First-principles data

germanium dioxide (C222₁, No. 20) / r2SCAN / energy above hull: 100 meV/atom / cohesive energy: 4.90 eV/atom / density: 3.58 g/cm³; vs lab value: GeO2 (amorphous, vitreous): density 3.637 g/cm³ (298 K); GeO2 (rutile, P42/mnm): cohesive energy 340.9 kcal/mol
Ti₂ON (P4/mmm, No. 123) / r2SCAN / quadrupole coupling size (N): 0.029 MHz / highest NQR line (N): 0.023 MHz
Mn₄InC₂As (P6̄m2, No. 187) / r2SCAN / bulk modulus: 140 GPa
Mo4Fe25 (I-43m) / r²SCAN + SOC / spin magnetisation: 1.99 T